Calculated properties

crystal, case, functional, remark, result
oxygen segregated at the Mo(110)∥N-terminated wz-AlN(000-1) coincidence interface, "interfacial solute density of one atom per 0.84 nm², 6:5 surface cells in coincidence at 19.5°, AlN side strained by 1.4% and -0.6%", RPBE, "not checked against measurements; an idealized interface, with no sites tried inside the AlN; a lower, rearranged form isn't counted", energy change on moving the solute from an interstitial site in bulk Mo to the most stable segregation site -2.04 eV
O segregated at the Σ5 (310)[001] symmetric tilt grain boundary in bcc Mo, "minimum-energy interstitial configuration, one solute per 0.78 nm²", DFT-r2SCAN, this method missed its lab check, energy change on moving the solute from an interstitial site in bulk Mo to the segregation site -2.18 eV